DFT results

1. InAlPSb (R3m), neutral Va_{P} defect (next to 3 Al and 1 In), 32-atom supercell, referenced to the pure elements: DFT (r2SCAN) (remark: doubtful) formation energy 2.18 eV
2. HfNbTi3C5 (I4mm), neutral C vacancy (next to 6 Ti), 50-atom cell, from the pure elements: hybrid DFT (HSE06) (remark: doubtful: it includes the strain energy of another functional's geometry) formation energy 0.81 eV
3. Ru2CuO6 (P4_2/mnm), neutral Va_{Cu} defect, 36-atom supercell, referenced to the pure elements: GAM (remark: doubtful: it includes the strain energy of another functional's geometry) formation energy 1.61 eV
4. FeNi2 (P-3m1), neutral Fe_{Ni} defect, Fe-rich limit, 27-atom supercell: PET-OMat-S (machine-learned potential) formation energy -0.02 eV
5. RhNiAuIn (F-43m), neutral Va_{Au} defect, 32-atom supercell, referenced to the pure elements: DFT-PBEsol formation energy 1.66 eV
6. Ba4PtPdBr2 (P2/m), neutral Va_{Pt} defect, 32-atom supercell, referenced to the pure elements: DFT (r2SCAN) formation energy 2.09 eV
7. Al8Ge (I4/mmm), neutral Ge_{Al} defect (next to 11 Al and 1 Ge), Ge-rich limit, 27-atom supercell: MS2 (remark: doubtful: it includes the strain energy of another functional's geometry) formation energy 0.30 eV
8. La6PtSe3S2 (P-1), neutral La vacancy (next to 2 Pt, 1 S and 3 Se), 36-atom cell, from the pure elements: SevenNet-0 (machine-learned potential) formation energy 2.70 eV
9. Ti2S3 (P-31c), neutral Ti interstitial, 40-atom cell, Ti-rich: r2SCAN-L (remark: doubtful: it includes the strain energy of another functional's geometry) formation energy -1.11 eV
10. Ba2Pd6BAs (C2/m), neutral H_{i} defect, 30-atom supercell, referenced to the pure elements: PET-MAD-S 1.6 (machine-learned potential) formation energy -0.01 eV
11. NiAgCu6 (Pm), neutral Cu vacancy (next to 4 Ag, 6 Cu and 2 Ni), 32-atom cell, from the pure elements: hybrid DFT (HSE06) (remark: doubtful: it includes the strain energy of another functional's geometry) formation energy 0.72 eV
12. Ru5Ir (P-62m), neutral Va_{Ru} defect (next to 2 Ir and 10 Ru), Ir-rich limit, 36-atom supercell: DFT (r2SCAN) formation energy 2.54 eV
13. Al6AsSb5 (Cm), neutral Sb_{Al} defect (site 3 of 6), 48-atom supercell, referenced to the pure elements: hybrid DFT (HSE06) formation energy 2.17 eV
14. W3MoSe5Te3 (P1), neutral Va_{W} defect (next to 3 Se and 3 Te), 24-atom supercell, referenced to the pure elements: rVV10 (remark: doubtful: it relaxed to a cell whose proportions differ from the given one's by over 8%) formation energy 2.62 eV
15. Ag6ZnSn2 (Immm), neutral Va_{Ag} defect (10-fold site), 27-atom supercell, referenced to the pure elements: hybrid DFT (HSE06) (remark: doubtful: it includes the strain energy of another functional's geometry) formation energy 0.67 eV
16. VNi5In (P4/mmm), neutral V-on-Ni antisite (10-fold site), 28-atom cell, from the pure elements: DFT (r2SCAN) formation energy 0.89 eV
17. Zr7C2N5 (P-1), neutral H_{i} defect, 28-atom supercell, referenced to the pure elements: hybrid DFT (HSE06) (remark: doubtful: it includes the strain energy of another functional's geometry) formation energy 1.41 eV
18. CsKZnSn (P2_1/m), neutral Sn_{Zn} defect, 32-atom supercell, referenced to the pure elements: DFT-PBEsol formation energy 0.13 eV
19. Ga3Al2As4Sb (Cm), neutral Ga vacancy (site 3 of 3), 30-atom cell, from the pure elements: hybrid DFT (HSE06) (remark: doubtful: it includes the strain energy of another functional's geometry) formation energy 3.25 eV
20. Sc3Ag4Ge2 (P31m), neutral N_{i} defect, 27-atom supercell, referenced to the pure elements: vdW-DF2 (remark: doubtful: it includes the strain energy of another functional's geometry) formation energy -0.31 eV
21. Ti5Ru6Zn (Immm), neutral Zn_{Ti} defect (site 1 of 3), 24-atom supercell, referenced to the pure elements: hybrid DFT (HSE06) (remark: doubtful: it includes the strain energy of another functional's geometry) formation energy 2.22 eV
22. Y3NiZn2Al3 (P-62m), neutral He_{i} defect, 27-atom supercell, referenced to the pure elements: hybrid DFT (HSE06) (remark: doubtful: it includes the strain energy of another functional's geometry) formation energy 2.12 eV
23. Fr2TlTaO4 (Imm2), neutral Va_{O} defect (5-fold site), 32-atom supercell, referenced to the pure elements: r2SCAN+D3(BJ) formation energy 5.53 eV
24. CsZn2BO3Cl2 (R32), neutral Va_{Cs} defect, 36-atom supercell, referenced to the pure elements: DFT-PBEsol formation energy 5.30 eV